DFT results

gaseous Ti(NMe2)(OH)2⁺, cation of: (dimethylamido)dihydroxotitanium
functional: ωB97M-V//ωB97X-D3(BJ)
spin multiplicity of the ground state: 1

rhombohedral GaInO₄Zn (R3m, No. 160), substitutional barium impurity at the gallium site (Ba_{Ga})
functional: HSE
remark: the host's gap may be too narrow; not checked against measurements
(1-/0) acceptor level above the valence band: 1.23 eV
(1-/0) acceptor level below the conduction band: 1.81 eV

the reaction WH(Cp)* → WH* + (Cp)* on W(110)
functional: rev-vdW-DF2
remark: this method missed its lab check
ETS − EIS, with the adsorbed reactant as initial state: 0.60 eV

fluorinated α-Al2O3(0001), with 10.2 F per nm², ligand transfer F* + HCl → Cl* + HF, which hands Cl to a top Al atom (originally bonded to 2 O and 2 F), 1.37 nm² cell
functional: HSE06-D3(BJ)//r2SCAN+rVV10
remark: r2SCAN+rVV10 missed its lab check on barriers; no saddle was found; the starting site has a lower form
barrier height measured from the adsorbed state: 0.47 eV
overall energy barrier, desorption included (largest energy rise from any state to any later state): 0.47 eV

gaseous Ag(PH3)⁺, singlet, cation of: (phosphine)silver
functional: ωB97X-D3(BJ)
stockholder (Hirshfeld) charge on Ag: 0.61 e
Hirshfeld charge of the phosphine ligand: 0.39 e

wurtzite BeO (P63mc), Co on Be's site
functional: r2SCAN with HSE06 band edges
remark: this method missed its lab check
lowest stable defect charge state: -3 e

Rh(001)/P4mm-BaTiO₃(001)/Rh(001) junction in short circuit, 16 cation planes thick, ending in TiO2 below and BaO above, fcc Rh strained to fit the film, abrupt single-domain model, polarized toward the top interface, reached by spontaneous reversal from the opposite polarity, planes counted from the interface that the polarization points away from
functional: r2SCAN+rVV10
remark: not checked against measurements
g(EF) for cation layer 7: 1.5e-05 per eV per cation
g(EF) for cation layer 8: 2.1e-07 per eV per cation
g(EF) for cation layer 9: 3.1e-06 per eV per cation
g(EF) for cation layer 10: 6.8e-08 per eV per cation
g(EF) for cation layer 11: 4e-05 per eV per cation
g(EF) for cation layer 12: 2.5e-06 per eV per cation

addition reaction MoO₂Br₂ + CH₃OH → MoO(CH₃O)(OH)Br₂ in the gas phase
functional: PBE0-D3(BJ)//ωB97X-D3(BJ)
remark: not checked against measurements
molar reaction enthalpy ΔrH at T = 298 K: -32.8 kJ/mol